ScVO4 (Cmcm) by r²SCAN+D3(BJ) → formation energy -3.13 eV/atom
ZrPtS4 (No. 8) by r²SCAN+D3(BJ) → formation energy -0.91 eV/atom
BaSrAl4S4Se4 (No. 21) by PBEsol → formation energy -1.38 eV/atom
B2CTe (I-42d) by LDA → formation energy 0.44 eV/atom
CaTaVO6 (No. 8) by PBEsol → formation energy -2.79 eV/atom
HfZrW2Ge2 (No. 107) by HSE06 → formation energy -0.49 eV/atom
BaMg2In2 (No. 139) by HSE06 → formation energy -0.37 eV/atom
Mg4Pd2GaAl (No. 187) by SevenNet-l3i5 (machine-learned potential) → formation energy -0.49 eV/atom
Rh5Al3 (No. 65) by r²SCAN+SOC (remark: doubtful: it includes the strain energy of another functional's geometry) → formation energy -0.79 eV/atom
CaCu2SiSe4 (No. 121) by r²SCAN+rVV10 → formation energy -0.78 eV/atom
Ca2AgIn (No. 123) by OFR2 → formation energy -0.38 eV/atom
Mg3HfTi2N6 (No. 12) by WC (remark: doubtful: it includes the strain energy of another functional's geometry) → formation energy -1.46 eV/atom
YInN2 (No. 31) by PBEsol → formation energy -0.79 eV/atom
PdAu2Zn (No. 119) by r2SCAN → formation energy -0.28 eV/atom
TiNbRu (No. 107) by r²SCAN+SOC → formation energy -0.48 eV/atom
K2PdPt2Te4 (No. 69) by LDA (remark: doubtful: it relaxed to a cell whose proportions differ from the given one's by over 8%) → formation energy -0.56 eV/atom